Computed values

## amorphous indium gallium zinc oxide with an atomic ratio of In:Ga:Zn = 1:2:1, In atom (with a share of the trapped electrons; neighbours O at 2.12, 2.15, 2.19 and 2.29 Å; nearest metal Ga at 2.53 Å; 1.76 Å from the defect) at an O vacancy holding one H (charge -1; as H on metal; the missing O was bonded to 1 In, 2 Ga and 1 Zn; nearest metals Ga at 1.6 Å, In at 1.8 Å, Ga at 2.1 Å, Zn at 2.6 Å and Zn at 3.6 Å)
DFT (r2SCAN) results
remark: not checked against measurements; a learned potential made the glass; metals trap two of the electrons, and in HSE06 such forms are almost never as stable as charge +1; without the cell's charged background, about 0.2 eV higher per unit of positive charge; with the core hole its sign may differ
initial-state In 1s core-level binding energy shift relative to the In average in the defect-free film: -0.40 eV
defect-induced initial-state shift in the In 1s binding energy of the same atom: -0.01 eV

## melt-quenched amorphous InGaZnO4 (quench rate 3 K/ps), In atom (bonded to 6 O; 3.96 Å from the defect) at an O vacancy (charge +2; the missing O was bonded to 3 In; nearest metals In at 2.3 Å, In at 2.6 Å, In at 2.7 Å, Ga at 2.8 Å and Ga at 3.1 Å)
DFT (r2SCAN) results
remark: not checked against measurements; a learned potential made the glass; without the cell's charged background, about 0.2 eV higher per unit of positive charge; with the core hole its sign may differ
initial-state In 1s core-level binding energy shift relative to the In average in the defect-free film: -0.27 eV
defect-induced initial-state shift in the In 1s binding energy of the same atom: -0.02 eV

## amorphous In-Ga-Zn oxide (In:Ga:Zn = 5:1:3), In atom (with a share of the trapped electrons; neighbours O at 2.16, 2.21, 2.33, 2.34 and 2.46 Å; nearest metal In at 2.84 Å; 3.48 Å from the defect) at interstitial H (charge -1; as a hydroxyl; nearest metals Zn at 2.5 Å, Zn at 2.6 Å, Zn at 2.6 Å, In at 2.9 Å and In at 2.9 Å)
DFT (r2SCAN) results
remark: not checked against measurements; a learned potential made the glass; metals trap two of the electrons, and in HSE06 such forms are almost never as stable as charge +1; includes a lasting rearrangement of the glass; without the cell's charged background, about 0.2 eV higher per unit of positive charge; with the core hole its sign may differ
initial-state In 1s core-level binding energy shift relative to the In average in the defect-free film: 0.47 eV
defect-induced initial-state shift in the In 1s binding energy of the same atom: 0.10 eV

## amorphous indium gallium zinc oxide with an atomic ratio of In:Ga:Zn = 2:2:1, In atom (bonded to 6 O; 3.36 Å from the defect) at interstitial H (charge +1; as a hydroxyl; nearest metals Ga at 2.4 Å, In at 2.5 Å, Zn at 2.8 Å, Ga at 2.9 Å and In at 3.4 Å)
DFT (r2SCAN) results
remark: not checked against measurements; a learned potential made the glass; without the cell's charged background, about 0.2 eV higher per unit of positive charge; with the core hole its sign may differ
initial-state In 1s core-level binding energy shift relative to the In average in the defect-free film: -0.36 eV
defect-induced initial-state shift in the In 1s binding energy of the same atom: -0.07 eV

## amorphous indium gallium zinc oxide with an atomic ratio of In:Ga:Zn = 4:2:3, In atom (bonded to 6 O; 3.03 Å from the defect) at interstitial H (charge +1; as a hydroxyl; nearest metals Zn at 2.4 Å, In at 2.4 Å, In at 2.7 Å, In at 2.8 Å and In at 3.0 Å)
DFT (r2SCAN) results
remark: not checked against measurements; a learned potential made the glass; without the cell's charged background, about 0.2 eV higher per unit of positive charge; with the core hole its sign may differ
initial-state In 1s core-level binding energy shift relative to the In average in the defect-free film: -0.13 eV
defect-induced initial-state shift in the In 1s binding energy of the same atom: 0.30 eV

## amorphous In-Ga-Zn oxide (In:Ga:Zn = 2:1:1), In atom (bonded to 5 O; 3.20 Å from the defect) at interstitial H (charge +1; as a hydroxyl; nearest metals Zn at 2.6 Å, In at 2.6 Å, In at 2.6 Å, Zn at 3.0 Å and Ga at 3.0 Å)
DFT (r2SCAN) results
remark: not checked against measurements; a learned potential made the glass; without the cell's charged background, about 0.2 eV higher per unit of positive charge; with the core hole its sign may differ
initial-state In 1s core-level binding energy shift relative to the In average in the defect-free film: 0.43 eV
defect-induced initial-state shift in the In 1s binding energy of the same atom: 0.14 eV

## amorphous indium gallium zinc oxide with an atomic ratio of In:Ga:Zn = 1:3:6, In atom (bonded to 6 O; 2.63 Å from the defect) at interstitial H (charge +1; as a hydroxyl; nearest metals Zn at 2.5 Å, Zn at 2.5 Å, Zn at 2.5 Å, In at 2.6 Å and Zn at 3.1 Å)
DFT (r2SCAN) results
remark: not checked against measurements; a learned potential made the glass; without the cell's charged background, about 0.2 eV higher per unit of positive charge; with the core hole its sign may differ
initial-state In 1s core-level binding energy shift relative to the In average in the defect-free film: 0.29 eV
defect-induced initial-state shift in the In 1s binding energy of the same atom: 0.29 eV

## In2O3 in the amorphous state, In atom (bonded to 4 O; 2.81 Å from the defect) at interstitial H (charge +1; as a hydroxyl; nearest metals In at 2.6 Å, In at 2.6 Å, In at 2.8 Å, In at 2.8 Å and In at 3.5 Å)
DFT (r2SCAN) results
remark: not checked against measurements; a learned potential made the glass; without the cell's charged background, about 0.2 eV higher per unit of positive charge; with the core hole its sign may differ
initial-state In 1s core-level binding energy shift relative to the In average in the defect-free film: -0.10 eV
defect-induced initial-state shift in the In 1s binding energy of the same atom: 0.15 eV

## amorphous In-Ga-Zn oxide (In:Ga:Zn = 3:2:1), In atom (bonded to 5 O; 3.83 Å from the defect) at an O vacancy (charge +2; the missing O was bonded to 3 In and 1 Ga; nearest metals Ga at 2.1 Å, In at 2.3 Å, In at 2.4 Å, In at 2.8 Å and Zn at 2.9 Å)
DFT (r2SCAN) results
remark: not checked against measurements; a learned potential made the glass; includes a lasting rearrangement of the glass; without the cell's charged background, about 0.2 eV higher per unit of positive charge; with the core hole its sign may differ
initial-state In 1s core-level binding energy shift relative to the In average in the defect-free film: 0.18 eV
defect-induced initial-state shift in the In 1s binding energy of the same atom: -0.10 eV

## amorphous indium gallium zinc oxide with an atomic ratio of In:Ga:Zn = 5:1:6, In atom (neighbours O at 2.06, 2.09, 2.15, 2.17 and 2.19 Å; nearest metal Zn at 2.98 Å; 2.52 Å from the defect) at interstitial H (charge +1; as a hydroxyl; nearest metals In at 2.5 Å, In at 2.7 Å, In at 2.7 Å, Zn at 2.8 Å and Zn at 3.0 Å)
DFT (r2SCAN) results
remark: not checked against measurements; a learned potential made the glass; without the cell's charged background, about 0.2 eV higher per unit of positive charge; with the core hole its sign may differ
initial-state In 1s core-level binding energy shift relative to the In average in the defect-free film: 0.19 eV
defect-induced initial-state shift in the In 1s binding energy of the same atom: 0.39 eV

## amorphous In-Ga-Zn oxide (In:Ga:Zn = 3:1:2), In atom (bonded to 6 O; to 5 O without the defect; 2.58 Å from the defect) at interstitial H (charge +1; as a hydroxyl; nearest metals Zn at 2.5 Å, Ga at 2.5 Å, In at 2.6 Å, In at 2.8 Å and In at 2.9 Å)
DFT (r2SCAN) results
remark: not checked against measurements; a learned potential made the glass; without the cell's charged background, about 0.2 eV higher per unit of positive charge; with the core hole its sign may differ
initial-state In 1s core-level binding energy shift relative to the In average in the defect-free film: -0.02 eV
defect-induced initial-state shift in the In 1s binding energy of the same atom: 0.20 eV

## amorphous indium gallium zinc oxide with an atomic ratio of In:Ga:Zn = 2:1:2, In atom (bonded to 5 O; 3.86 Å from the defect) at an O vacancy (charge +2; the missing O was bonded to 2 In, 1 Ga and 1 Zn; nearest metals Zn at 1.9 Å, Ga at 2.0 Å, In at 2.4 Å, In at 2.6 Å and Ga at 3.3 Å)
DFT (r2SCAN) results
remark: not checked against measurements; a learned potential made the glass; without the cell's charged background, about 0.2 eV higher per unit of positive charge; with the core hole its sign may differ
initial-state In 1s core-level binding energy shift relative to the In average in the defect-free film: 0.28 eV
defect-induced initial-state shift in the In 1s binding energy of the same atom: 0.12 eV

## amorphous indium gallium zinc oxide with an atomic ratio of In:Ga:Zn = 10:1:1, In atom (bonded to 5 O; 3.57 Å from the defect) at interstitial H (charge -1; as a hydroxyl; nearest metals In at 2.6 Å, Zn at 2.6 Å, In at 2.7 Å, In at 2.8 Å and Zn at 2.9 Å)
DFT (r2SCAN) results
remark: not checked against measurements; a learned potential made the glass; it may ionize in a larger cell; metals trap two of the electrons, and in HSE06 such forms are almost never as stable as charge +1; without the cell's charged background, about 0.2 eV higher per unit of positive charge; with the core hole its sign may differ
initial-state In 1s core-level binding energy shift relative to the In average in the defect-free film: 0.03 eV
defect-induced initial-state shift in the In 1s binding energy of the same atom: 0.04 eV

## amorphous indium gallium zinc oxide with an atomic ratio of In:Ga:Zn = 4:1:1, In atom (bonded to 5 O; 3.85 Å from the defect) at an O vacancy (charge +2; the missing O was bonded to 3 In and 1 Ga; nearest metals Ga at 2.1 Å, In at 2.5 Å, In at 2.5 Å, In at 2.6 Å and Zn at 2.8 Å)
DFT (r2SCAN) results
remark: not checked against measurements; a learned potential made the glass; without the cell's charged background, about 0.2 eV higher per unit of positive charge; with the core hole its sign may differ
initial-state In 1s core-level binding energy shift relative to the In average in the defect-free film: 0.34 eV
defect-induced initial-state shift in the In 1s binding energy of the same atom: 0.34 eV

## amorphous indium gallium zinc oxide with an atomic ratio of In:Ga:Zn = 1:3:2, In atom (bonded to 4 O and 1 H; to 5 O without the defect; 1.99 Å from the defect) at an O vacancy holding one H (charge +1; as H on metal; the missing O was bonded to 2 In, 1 Ga and 1 Zn; nearest metals In at 2.1 Å, In at 2.2 Å, Ga at 2.2 Å, Zn at 2.6 Å and Zn at 3.6 Å)
DFT (r2SCAN) results
remark: not checked against measurements; a learned potential made the glass; without the cell's charged background, about 0.2 eV higher per unit of positive charge; with the core hole its sign may differ
initial-state In 1s core-level binding energy shift relative to the In average in the defect-free film: 0.39 eV
defect-induced initial-state shift in the In 1s binding energy of the same atom: 0.50 eV

## amorphous indium gallium zinc oxide with an atomic ratio of In:Ga:Zn = 1:1:2, In atom (bonded to 6 O; 3.34 Å from the defect) at interstitial H (charge -1; as H on metal; nearest metals Ga at 1.6 Å, Zn at 1.9 Å, Zn at 2.3 Å, In at 3.0 Å and Zn at 3.2 Å)
DFT (r2SCAN) results
remark: not checked against measurements; a learned potential made the glass; usually not the lowest form at this charge; includes a lasting rearrangement of the glass; without the cell's charged background, about 0.2 eV higher per unit of positive charge; with the core hole its sign may differ
initial-state In 1s core-level binding energy shift relative to the In average in the defect-free film: 0.36 eV
defect-induced initial-state shift in the In 1s binding energy of the same atom: -0.04 eV